First-principles data

Calculations on Ni2PdAu3Zn6 [I4mm] with SevenNet-0 (machine-learned potential) yield a V/N of 14.5 Å^3/atom.
With r²SCAN+rVV10, we obtain for TiNi2Al5 [I4/mmm] a V/N of 13.6 Å^3/atom.
Calculations on Pd₅Se [P1̄, no. 2] with PET-OMat-S (machine-learned potential) yield a V/N of 15.7 Å^3/atom.
With PET-OMAD-S (machine-learned potential), we obtain for CsLuTe₂ [R3̄m, no. 166] a V/N of 37.0 Å^3/atom.
Calculations on MgZn₃STe₃ [Amm2, no. 38] with PET-MAD-S 1.6 (machine-learned potential) yield a V/N of 27.3 Å^3/atom.
Calculations on La₄BiP₂Te [P2/m, no. 10] with PET-OMAD-S (machine-learned potential) yield a V/N of 30.3 Å^3/atom.
Calculations on SrRu₂Ge₂ [I4/mmm, no. 139] with HSE06 yield a V/N of 19.2 Å^3/atom.
With LDA, we obtain for Nb₄Co₃ [P6/mmm, no. 191] a V/N of 13.8 Å^3/atom.
With SevenNet-0 (machine-learned potential), we obtain for Sc₂CoSiGe [C2/m, no. 12] a V/N of 16.6 Å^3/atom.
Calculations on LaY₂In₃ [P4/mmm, no. 123] with PBEsol yield a V/N of 26.8 Å^3/atom.
Calculations on Rb₂NaRuF₆ [Fm3̄m, no. 225] with SevenNet-0 (machine-learned potential) yield a V/N of 16.3 Å^3/atom.
With r²SCAN, we obtain for Sc₃Sn₂Si₃ [P6̄2m, no. 189] a V/N of 20.1 Å^3/atom.